Simulation summary

alpha-Al₂O₃ (R-3c, rhombohedral), As dopant on an O site (As(O)), defect charge of -1 by r2SCAN + T-matrix (remark: not checked against measurements; the defect's scattering is probably a little low; a weak resonance can come from the cell's size) -> phonon-scattering resonance frequency f_res 3.4 THz
diamond (C), substitutional Cl atom (Cl(C)), defect charge -1, spin magnetic moment 2 μ_B by r2SCAN + T-matrix (remark: not checked against measurements; leaves out scattering by the defect's spin or reorientation) -> phonon-scattering resonance frequency f_res 9.3 THz
4H-SiC, W dopant on a C site (W(C)), 4H phase, hexagonal carbon site, charge state 0, W displaced on relaxation as in a vacancy-interstitial pair by HSE06 (partly with r2SCAN force constants) + T-matrix (remark: not checked against measurements; from a small supercell, whose images affect the defect strongly) -> phonon-scattering resonance frequency f_res 3.9 THz
BN (F-43m), interstitial H, charge -1 by PBEsol (partly with r2SCAN force constants) + T-matrix (remark: not checked against measurements; the defect's scattering is probably a little low; a weak resonance can come from the cell's size) -> phonon-scattering resonance frequency f_res 8.2 THz
beta-Si₃N₄ (P6₃/m, hexagonal), S dopant on a N site (S(N)), N 2c site on the threefold axis, +1 charge state by r2SCAN + T-matrix (remark: not checked against measurements; the defect's scattering is probably a little low; a weak resonance can come from the cell's size; this method makes the pure crystal's conductivity far too high) -> phonon-scattering resonance frequency f_res 5.2 THz
ZB GaAs, Au dopant on a Ga site (Au(Ga)), defect charge of -2 by PBEsol (partly with r2SCAN force constants) + T-matrix (remark: not checked against measurements; the defect's scattering is probably a little low; a weak resonance can come from the cell's size; from a small supercell, whose images affect the defect strongly) -> phonon-scattering resonance frequency f_res 1.1 THz
diamond-cubic Ge (Fd-3m, cubic), Mg at an interstitial site (Mgᵢ), defect charge of +2 by PBEsol (partly with r2SCAN force constants) + T-matrix (remark: not checked against measurements; the host's gap nearly or wholly closes in this functional) -> phonon-scattering resonance frequency f_res 4.3 THz
wurtzite AlN (P6₃mc, hexagonal), As dopant on an Al site (As(Al)), q = -2, As displaced from the lattice site after relaxation by r2SCAN + T-matrix (remark: not checked against measurements; the defect's scattering is probably a little low; a weak resonance can come from the cell's size) -> phonon-scattering resonance frequency f_res 2.9 THz
zinc-blende BAs, W dopant on a B site (W(B)), charge state -1, W relaxed off-center, resembling an interstitial–vacancy pair by r2SCAN + T-matrix (remark: not checked against measurements; rough, as its electronic state depends on the k-points) -> phonon-scattering resonance frequency f_res 2.2 THz
diamond cubic Si, substitutional O atom (O(Si)), neutral, O relaxed off-center, resembling a vacancy-interstitial pair by HSE06 (partly with r2SCAN force constants) + T-matrix (remark: not checked against measurements; from a small supercell, whose images affect the defect strongly) -> phonon-scattering resonance frequency f_res 2.0 THz
zinc-blende BP, Hf dopant on a B site (Hf(B)), q = +1, Hf displaced from the lattice site after relaxation by HSE06 (partly with r2SCAN force constants) + T-matrix (remark: not checked against measurements; from a small supercell, whose images affect the defect strongly) -> phonon-scattering resonance frequency f_res 2.8 THz
ZnInGaO₄ (R3m, rhombohedral), Au dopant on a Ga site (Au(Ga)), ordered host, defect in charge state 0 by HSE06 (partly with r2SCAN force constants) + T-matrix (remark: not checked against measurements; the real, disordered material conducts heat much less well) -> phonon-scattering resonance frequency f_res 1.7 THz
rock-salt MgO, La dopant on a Mg site (La(Mg)), defect charge of +1 by HSE06 (partly with r2SCAN force constants) + T-matrix (remark: not checked against measurements; the defect's scattering is probably a little low; a weak resonance can come from the cell's size) -> phonon-scattering resonance frequency f_res 3.7 THz
cubic AlP, Sn dopant on a P site (Sn(P)), defect charge of -1 by HSE06 (partly with r2SCAN force constants) + T-matrix (remark: not checked against measurements; the defect's scattering is probably a little low; a weak resonance can come from the cell's size) -> phonon-scattering resonance frequency f_res 2.4 THz